Mn incorporated on the Ga sublattice in zinc-blende GaAs (F-43m) (charge -1, spin 5/2, about Td symmetry, nucleus: As with 4 Ga at 2.44 to 2.45 Å, 6.2 Å from the atom with the most spin, mean of 12 alike) was studied in PBEsol on HSE06 geometries (remark: the isotropic part lacks core polarization; in a test radical the isotropic part was over 25% off the all-electron value), where its ⁷⁵As isotropic hfcc equals 5.93 MHz and its axial component T of the As-75 hyperfine tensor (A∥ = a_iso + 2T) equals 0.66 MHz.